First-principles data

Within LAK on r²SCAN geometries, a Zn atom (bonded to 3 O; to 4 O without the defect; 2.38 Å from the defect) at an O vacancy holding one H (charge +1; as H on metal; the missing O was bonded to 1 Ga and 3 Zn; nearest metals Zn at 1.9 Å, Ga at 2.0 Å, Zn at 2.0 Å, Zn at 2.4 Å and Zn at 3.1 Å) in amorphous gallium zinc oxide with an atomic Ga:Zn ratio of 1:5 (remark: such values missed their lab check; a learned potential made the glass) is found to have a nuclear quadrupole coupling constant C_Q of ⁶⁷Zn of 47.5 MHz.